First-principles data

Crystal	Symmetry	Functional	Formation energy [eV per atom]
SnP4O11	P21/c, #14	r2SCAN	-2.10
La8ZnAl2	Immm, #71	r2SCAN	-0.17
NiRh3Ga2	P-3m1	r2SCAN	-0.54
YMnAu4	P4/mmm	r2SCAN	-0.57
Pd8BiSb2	P-1	r2SCAN	-0.37
TaNb2Pt3	Pmma, #51	r2SCAN	-0.72
Yb2Ni12P7	P-6, #174	r2SCAN	-0.78
TiCr2Mn3	P4/mmm, #123	r2SCAN	-0.05
Pb2US4I	C2/m, #12	r²SCAN+rVV10	-1.04
Fr3Co2F7	I4/mmm, #139	r²SCAN+U	-2.62
Tl4Mg3SnF12	Im-3m, #229	r2SCAN	-2.81
Rb6InAs3	P21/m, #11	r²SCAN+rVV10	-0.56
Rb2BaOs2O7	I4/mmm, #139	r2SCAN	-1.72
Sc4Zr	Cmmm, #65	r2SCAN	0.07
ordered Mg2In2.5Ga0.5	P-1, #2	r2SCAN	-0.09
LaZn2Si2	I4/mmm, #139	r2SCAN	-0.47
Ti3RhZn2	P4mm	r2SCAN	-0.41
Ba3Sc2Sb4	C2/m, #12	r²SCAN+rVV10	-1.16
Ba2GaSn4	P21/m, #11	r2SCAN	-0.52
SrAgGa	P-6m2	r2SCAN	-0.39
BaGeMoO6	P312	r2SCAN	-2.32
Ti5PdZn2	I4/mmm	r2SCAN	-0.23
ordered CoBr1.5Cl0.5	Pmm2, #25	r²SCAN+U+rVV10	-0.72
LaMgCo2Ge2	P4mm, #99	r2SCAN	-0.40